First-principles data

hybrid DFT (HSE06) gives ordered CdSe0.5Te0.5 in P3m1 (+3% (11-20) biaxial strain) a strain normal to the (11-20) plane of -2.699 %.
DFT-PBEsol gives ordered Zn0.5Cd0.5GeP1.5As0.5 in P1 an onset of strong absorption (10 per μm) of 1.605 eV, a reflectance at 589 nm of 42.38 %, a refractive index at 589 nm of 4.184, an extinction coefficient at 589 nm of 1.474, a refractive index at 193 nm of 1.314 and an extinction coefficient at 193 nm of 2.555.
HSE06+D3(BJ) gives N3W2 in P6_3/mmc (P = 3 GPa) a computed band gap of 0.0 eV.
DFT (r2SCAN) gives ordered Mg3Ga0.5Al0.5 in P4/mmm (remark: doubtful: the k-mesh, or the interpolation on it, may be too coarse) an elastic constant C44 of 32.86 GPa.